First-principles data

Calculations on a 2D form of In5GaTe6 with HSE06@PBE yield a CBM depth below vacuum of 3.74 eV.

With HSE06, we obtain for a sheet of Cd2PI (remark: doubtful) a CBM depth below vacuum of 3.33 eV.

With HSE03, we obtain for a sheet of TiZr2S6 a CBM depth below vacuum of 5.36 eV.

Calculations on a 2D form of BiVTe3 (cell parameters taken from BiSbTe3) with HSE03 (remark: doubtful) yield a CBM depth below vacuum of 4.71 eV.

With r²SCAN, we obtain for a sheet of GaAlTe2 (remark: doubtful) a CBM depth below vacuum of 3.55 eV.

Calculations on a 2D form of WS2 (uniaxial ε = +0.5% along the shortest lattice translation) with HSE06 yield a CBM depth below vacuum of 3.84 eV.

With HSE06@PBE, we obtain for a 2D form of Ge2PBr (uniaxial ε = +1.2% along the shortest lattice translation) a CBM depth below vacuum of 4.21 eV.

With PBEsol, we obtain for a 2D form of As2Se3 (-1.2% in-plane uniaxial strain perpendicular to the shortest lattice vector) a CBM depth below vacuum of 4.60 eV.

With PBEsol, we obtain for a 2D form of SnMgO2 (cell parameters taken from SnCdO2) (remark: doubtful) a CBM depth below vacuum of 2.04 eV.

Calculations on a 2D form of ordered Hf0.5Zr0.5S2 (+2.4% uniaxial strain along the shortest lattice vector, other dimensions fixed) with LDA yield a CBM depth below vacuum of 5.48 eV.

Calculations on a sheet of SnPbSSe (+2.25% biaxial strain in its plane) with LDA (remark: doubtful) yield a CBM depth below vacuum of 3.28 eV.

Calculations on a 2D form of CoBr2 with r²SCAN yield a CBM depth below vacuum of 5.21 eV.